Calculations on BaZn(CO3)F2 (P63/m) with r2SCAN yield an E_form of -2.57 eV/atom.
Calculations on V3Ga2N (P4132) with r2SCAN yield a magnetization M of 0.00 Bohr magnetons per atom.
With r2SCAN, we obtain for Th2Cu2Pb (No. 127) an elastic shear modulus of 28 GPa and a Young's modulus of 76 GPa.
Calculations on Ni2SiP (No. 26) with derived from VASP (r²SCAN) and from the RPA on formation and cohesion (on r²SCAN's orbitals) yield a RPA correction to the DFT formation energy of 0.092 eV/atom.
Calculations on Be2Si2AsP3 (No. 5) with r²SCAN+rVV10 yield an elastic shear modulus of 73 GPa and a Young's modulus of 176 GPa.
With r²SCAN+rVV10, we obtain for Tl2S3 (No. 9) a magnetization M of 0.00 Bohr magnetons per atom.
Calculations on SrIr2GaSi (I4mm) with r2SCAN yield a volume per atom of 18.5 Å³/atom.
With r2SCAN, we obtain for Ti4VGe3 (No. 162) a bulk modulus K of 145 GPa.
Calculations on Lu2Fe2Cl (No. 194) with r2SCAN (remark: the magnetic order is undecided) yield a site magnetic moment (max.) of 1.45 Bohr magnetons, a saturation magnetization of 0.24 T, a magnitude of the spin polarisation of the Fermi-level density of states of 18 % and an E(lowest non-FM order) − E(FM) of 1 meV per magnetic atom.
Calculations on Sr3Zr2O7 (No. 63) with r2SCAN yield an E_form of -3.48 eV/atom.
Calculations on Cr3MoO6 (No. 146) with r²SCAN+U+rVV10 yield a bulk modulus K of 228 GPa.
Calculations on the (103) face of Ti5In4Al (No. 123) with r2SCAN yield a specific surface energy of 1.38 J/m².
With r²SCAN+U, we obtain for CoNb2(P2O7)3 (No. 14) an E_form of -2.52 eV/atom.
With derived from the RPA on the spins' coupling (on r²SCAN+U's orbitals), we obtain for trirutile-type Li2MoF6 (P42/mnm) (remark: too small to rank the orders) an energy gain of the best antiparallel spin arrangement over parallel alignment in the random phase approximation of 0.4 meV per magnetic atom.
With r2SCAN, we obtain for Lu4Hf3O12 (P-1) a bulk modulus K of 185 GPa.
With r2SCAN, we obtain for YZn10Al2 (No. 69) a volume per atom of 15.5 Å³/atom.
With r2SCAN, we obtain for the (31-1) face of Fe2Co5 (No. 12) an electron work function of 4.85 eV.
With r2SCAN, we obtain for the (210) face of NbNiGe (No. 62) (without spin polarization) a specific surface energy of 1.97 J/m².
Calculations on HgPtTeO6 (P-31c) with r²SCAN+rVV10 yield an E_form of -0.84 eV/atom.
Calculations on O'3-NaNiO2 (C2/m) (double counting: following, bands: pbesol, kelvin: 600) with PBEsol+DMFT at 600 K, paramagnetic yield a computed energy gap of the paramagnetic state from dynamical mean-field theory of 0.0 eV, a largest long-time local moment (z component, paramagnetic DMFT) of 1.00 Bohr magnetons and a largest equal-time local moment ⟨m_z²⟩^(1/2) from dynamical mean-field theory (DMFT) of 1.35 Bohr magnetons.
With HSE06 with spin-orbit coupling, we obtain for LiCu2TaSe4 (No. 111) a computed band gap of 2.33 eV.
Calculations on the (100) face of CdZnMnTe3 (No. 44) with r2SCAN yield a specific surface energy of 0.33 J/m².
Calculations on TiVGaC (No. 164) with r²SCAN, quasi-harmonic to first order yield a direction-averaged linear expansion coefficient α_L(300 K) computed with the r2SCAN functional of 7.9 ppm/°C, a r²SCAN mean coefficient of linear thermal expansion (CLTE) between 300 and 1000 K of 9.2 ppm/°C, a thermodynamic Gruneisen parameter γ_th at T = 300 K from the r2SCAN meta-GGA of 1.47, an isochoric temperature derivative of pressure at 300 K from r2SCAN of 3.84 MPa/K, a linear thermal expansion coefficient along the a axis at 300 K (r2SCAN) of 9.0 ppm/°C and a r2SCAN b-axis CTE at 300 K of 9.0 ppm/°C.
Calculations on Cu2InGaS4 (No. 121) with r²SCAN+rVV10 yield a bulk modulus K of 84 GPa.
With r2SCAN, we obtain for LaPtSi2 (Cmcm) a magnetization M of 0.00 Bohr magnetons per atom.
Calculations on CdAlSbTe (No. 160) with r²SCAN+rVV10 yield a D_calc of 5.10 g/cm^3, an E_compound − E_competing phases of 21 meV per atom and a crystal binding energy relative to isolated atoms of 2.95 eV/atom.
With r2SCAN, we obtain for Pb3Ga4O12 (No. 2) a bulk modulus K of 145 GPa.
With PBEsol, we obtain for Rh4Zn3As (No. 123) a magnetization M of 0.00 Bohr magnetons per atom.
Calculations on Heusler Cu2HfAl (No. 225) with BEEF-vdW yield a volume per atom of 15.1 Å³/atom.
With r2SCAN, we obtain for ZnTi4N3 (No. 194) a volume per atom of 11.2 Å³/atom.
Calculations on Ce3OsSi (No. 69) with r2SCAN yield a volume per atom of 22.9 Å³/atom.
With r2SCAN, we obtain for the (100) surface of tetragonal Fe3B (I-4) a specific surface energy of 2.63 J/m².